1. PbHgS2 (No. 156): DFT-PBEsol formation energy from the elements -0.23 eV atom⁻¹
2. Ag3Co3SeS5 (No. 8): r2SCAN+rVV10 formation energy from the elements -0.43 eV atom⁻¹
3. MgTiZr2C (P4/mmm): SCAN formation energy from the elements -0.41 eV atom⁻¹
4. Mg2V2O7 (C2/m): DFT-PBEsol formation energy from the elements -2.61 eV atom⁻¹; vs measured: Mg2V2O7 (triclinic, P-1): formation enthalpy -2835.9 kJ/mol (298 K)
5. Pb2Sn2SeSTe2 (No. 6): hybrid DFT (HSE06) formation energy from the elements -0.41 eV atom⁻¹
6. Ga2Sb2S3Te3 (R-3m): rVV10 formation energy from the elements -0.24 eV atom⁻¹
7. Mg2Al2Se3Te2 (No. 164): DFT (LDA) formation energy from the elements -0.87 eV atom⁻¹
8. MgSn3Se4 (No. 65): MS2 (remark: doubtful: it includes the strain energy of another functional's geometry) formation energy from the elements -0.60 eV atom⁻¹
9. MnFePtGa (No. 216): BLYP formation energy from the elements -0.20 eV atom⁻¹
10. LaYInZn (No. 216): SCAN+rVV10 formation energy from the elements -0.54 eV atom⁻¹
11. MoNi3 (No. 194): rSCAN formation energy from the elements 0.00 eV atom⁻¹
12. LaIr2Al2B (P4/mmm): DFT-PBEsol formation energy from the elements -0.66 eV atom⁻¹
13. ZnZr3N4 (I4/mmm): DFT (r2SCAN) formation energy from the elements -1.50 eV atom⁻¹
14. RuIr3 (No. 139): vdW-DF3-opt2 formation energy from the elements -0.03 eV atom⁻¹
15. SrNbO3 (No. 127): SevenNet-0 (machine-learned potential) formation energy from the elements -2.79 eV atom⁻¹
16. Zn2SnSiN4 (I-4): TM (remark: doubtful: it includes the strain energy of another functional's geometry) formation energy from the elements -0.42 eV atom⁻¹
17. RuPt2Cd (P4/mmm): DFT (r2SCAN) formation energy from the elements -0.11 eV atom⁻¹
18. RuGe2 (I4/mcm): DFT (r2SCAN) formation energy from the elements -0.08 eV atom⁻¹
19. LuInSe2 (No. 160): PET-OMAD-S (machine-learned potential) formation energy from the elements -1.12 eV atom⁻¹
20. Sc3CoAl3SiGe (P-6): DFT (r2SCAN) formation energy from the elements -0.77 eV atom⁻¹
21. Pb4SSe3 (Pmmm): PET-MAD-S 1.6 (machine-learned potential) formation energy from the elements -0.69 eV atom⁻¹
22. ZrRuAg2 (P4/mmm): DFT (r2SCAN) formation energy from the elements -0.12 eV atom⁻¹
23. K5NCl2 (R-3m): DFT (r2SCAN) formation energy from the elements -0.87 eV atom⁻¹
24. TiSn (No. 194): RPA@r2SCAN formation energy from the elements -0.15 eV atom⁻¹
25. TaWGe2Si2 (No. 12): DFT-PBEsol formation energy from the elements -0.29 eV atom⁻¹
26. In3PSb2 (No. 156): hybrid DFT (HSE06) formation energy from the elements -0.21 eV atom⁻¹
27. K3TaS4 (No. 217): DFT (LDA) formation energy from the elements -1.33 eV atom⁻¹
28. Ni4LiSb (No. 12): MACE-MPA-0 (machine-learned potential) formation energy from the elements -0.14 eV atom⁻¹
29. Hf3ZrC2N2 (No. 25): DFT (r2SCAN) formation energy from the elements -1.58 eV atom⁻¹
30. Ag2In2SeTe3 (No. 5): hybrid DFT (HSE06) formation energy from the elements -0.44 eV atom⁻¹
31. Cd3ZnTe4 (Pmm2): DFT-PBEsol formation energy from the elements -0.38 eV atom⁻¹
32. YZn2Al3 (No. 191): hybrid DFT (HSE06) (remark: doubtful: it includes the strain energy of another functional's geometry) formation energy from the elements -0.25 eV atom⁻¹